DFT results

r2SCAN+U run on ZnFeAlO4(110) slab in Imma, half a plane of Zn termination above FeAlO4 finished: μ_loc (topmost Fe atoms) = 3.86 Bohr magnetons
r2SCAN with HSE06 band edges run on dicalcium germanide in Fm-3m, arsenic incorporated on the germanium sublattice, under the most favorable growth conditions for the defect finished: formation energy (charge +1, Fermi level at VBM) = -1.02 eV, formation energy (charge 0, Fermi level at VBM) = -0.02 eV